DFT results

| crystal | symmetry | theory | remark | result |
|---|---|---|---|---|
| CsYSSe | R3m | r²SCAN | doubtful | orientationally averaged effective hole mass (harmonic average) 0.679 m_e |
| Cd$_4$MgSeTe$_4$ | I$\bar{4}$m2 | LDA | - | orientationally averaged effective hole mass (harmonic average) 0.194 m_e |
| MgSc$_2$GeO$_6$ | R$\bar{3}$ | GGA-PBEsol | - | orientationally averaged effective hole mass (harmonic average) 2.817 m_e; VRH shear modulus G 82.86 GPa; polycrystalline Young's modulus (Hill) 208.3 GPa; elastic constant C$_{11}$ 301.7 GPa; elastic constant C$_{12}$ 121.2 GPa |
| RbGaAsH | P3m1 | r²SCAN | doubtful | orientationally averaged effective hole mass (harmonic average) 0.177 m_e |
| LuNbN$_2$ (lutetium niobium nitride) | P6$_3$/mmc | r²SCAN | - | orientationally averaged effective hole mass (harmonic average) 0.070 m_e |
| RbNa2TeF | P4/mmm | r²SCAN | - | orientationally averaged effective hole mass (harmonic average) 0.717 m_e |
| LiYPtSi | F-43m | GGA-PBEsol | - | orientationally averaged effective hole mass (harmonic average) 0.294 m_e; VRH shear modulus G 38.45 GPa; polycrystalline Young's modulus (Hill) 103.9 GPa; elastic constant C$_{11}$ 166.7 GPa; elastic constant C$_{12}$ 91.18 GPa |
| Y3GaAlSb5 | R3m | GGA-PBEsol | - | orientationally averaged effective hole mass (harmonic average) 0.141 m_e |
| YAl2ScO6 | P1 | GGA-PBEsol | doubtful | orientationally averaged effective hole mass (harmonic average) 5.117 m_e |
| Ga$_2$GeSe | I$\bar{4}$2d | TASK | - | orientationally averaged effective hole mass (harmonic average) 0.229 m_e |
| Li$_2$AlInSe$_4$ (lithium aluminum indium selenide) | I$\bar{4}$ | r²SCAN | - | orientationally averaged effective hole mass (harmonic average) 0.659 m_e |
| Ba4Bi3SbO10 | P1 | GGA-PBEsol | - | orientationally averaged effective hole mass (harmonic average) 1.644 m_e; VRH shear modulus G 24.35 GPa; polycrystalline Young's modulus (Hill) 62.75 GPa; maximum zone-centre vibrational frequency of the computational cell 622.7 cm⁻¹; enthalpy of mixing ΔH$_{mix}$ from the P21/c end members Ba$_2$Bi$_2$O$_5$ and Ba$_2$Sb$_2$O$_5$ -4.771 meV per atom; isotropic Poisson ratio (VRH) 0.289 |